Formula, Case, Method, Remark, Result
α-cristobalite SiO2(101) with 4.9 single silanols per nm², "reaction O-Hf(C5H5)(NMe2)2* + NH3 → O-Hf(C5H5)(NH2)(NMe2)* + HNMe2 (co-reactant's ligand exchange; following O-H* + HfCp(NMe2)3 → O-Hf(C5H5)(NMe2)2* + HNMe2; the grafted Hf is bonded to one O of the surface), 1.63 nm² cell", transition-state theory on RPBE//r²SCAN+rVV10, r2SCAN+rVV10 missed its lab check on barriers; a higher saddle may lie on the way; a lower path may exist, "log10 of the reaction rate per free site in s⁻¹ from the gas at 1 Torr and 100 °C -15.0; log10 of the reaction rate per free site in s⁻¹ from the gas at 1 Torr and 200 °C -11.4; log10 of the reaction rate per free site in s⁻¹ from the gas at 1 Torr and 300 °C -9.1; log10 of the reaction rate per free site in s⁻¹ from the gas at 1 Torr and 400 °C -7.4; base-10 logarithm of the rate constant (s⁻¹) at 100 °C, with the adsorbed state as the initial state -7.9; base-10 logarithm of the rate constant (s⁻¹) at 200 °C, with the adsorbed state as the initial state -3.7"
Si(100)-(2×1) surface with every surface dimer terminated by one H per atom, "etch step (*Si)Si(OH)3 + H2O(g) → *SiH + Si(OH)4(g) (H2O breaking the last Si-Si back bond; once the site has reacted with 2 H2O), 1.18 nm² slab cell", transition-state theory on rev-vdW-DF2//r²SCAN+rVV10, r2SCAN+rVV10 missed its lab check on barriers; a higher saddle may lie on the way, "log10 of the reaction rate per free site (s⁻¹) from the gas at 1 Torr and 25 °C -16.0; log10 of the reaction rate per free site (s⁻¹) from the gas at 1 Torr and 250 °C -8.3; log10 of the reaction rate per free site (s⁻¹) from the gas at 1 Torr and 600 °C -4.2; base-10 logarithm of the forward rate constant in s⁻¹ at 25 °C, with the adsorbed state as the initial state -11.7; base-10 logarithm of the forward rate constant in s⁻¹ at 250 °C, with the adsorbed state as the initial state -1.6; base-10 logarithm of the forward rate constant in s⁻¹ at 600 °C, with the adsorbed state as the initial state 3.7"
"unpassivated, adsorbate-free Si(001) surface, 2×1", "reaction PH3(g) → PH2* + H* (dissociative adsorption) at the two atoms of one dimer (bare Ge and bare Ge), in-plane supercell area 2.36 nm²", transition-state theory on rev-vdW-DF2//r²SCAN+rVV10, r2SCAN+rVV10 missed its lab check on barriers, log10 of the reaction rate per free site in s⁻¹ from the gas at 1 Torr and 400 °C 2.3; log10 of the reaction rate per free site in s⁻¹ from the gas at 1 Torr and 600 °C 2.3; log10 of the reaction rate per free site in s⁻¹ from the gas at 1 Torr and 800 °C 2.4; log10 of the reaction rate per free site in s⁻¹ from the gas at 1 Torr and 1000 °C 2.5
otherwise hydrogen-terminated Ge(110) surface, "reaction Ge2H6(g) → GeH3* + GeH3* (dissociative adsorption) at two bonded surface atoms (bare Ge and bare Ge), in-plane supercell area 1.36 nm²", transition-state theory on rev-vdW-DF2//r²SCAN+rVV10, r2SCAN+rVV10 missed its lab check on barriers, "log10 of the reaction rate per free site in s⁻¹ from the gas at 1 Torr and 300 °C -2.6; log10 of the reaction rate per free site in s⁻¹ from the gas at 1 Torr and 400 °C -2.0; log10 of the reaction rate per free site in s⁻¹ from the gas at 1 Torr and 500 °C -1.5; base-10 logarithm of the rate constant (s⁻¹) at 300 °C, with the adsorbed state as the initial state 5.5; base-10 logarithm of the rate constant (s⁻¹) at 400 °C, with the adsorbed state as the initial state 6.5; base-10 logarithm of the rate constant (s⁻¹) at 500 °C, with the adsorbed state as the initial state 7.2"
β-Si3N4(0001) with 6.0 OH and 6.0 NH per nm², "etch step (*N)2(*NH)Si(OH) + H2O(g) → (*N)(*NH)Si(OH)2 + *NH (H2O breaking the Si-N back bond (to *N)), 1.50 nm² cell", transition-state theory on HSE06-D3(BJ)//r²SCAN+rVV10 with a CCSD(T) cluster correction, "r2SCAN+rVV10 missed its lab check on barriers; the surface is metastable, as it has a lower form", "log10 of the reaction rate per free site in s⁻¹ from the gas phase at 1 Torr and 25 °C -24.6; log10 of the reaction rate per free site in s⁻¹ from the gas phase at 1 Torr and 250 °C -13.4; log10 of the reaction rate per free site in s⁻¹ from the gas phase at 1 Torr and 600 °C -7.3; log10 of the forward rate constant (s⁻¹) at 25 °C, starting from the adsorbed reactant -22.3; log10 of the forward rate constant (s⁻¹) at 250 °C, starting from the adsorbed reactant -7.5; log10 of the forward rate constant (s⁻¹) at 600 °C, starting from the adsorbed reactant 0.3"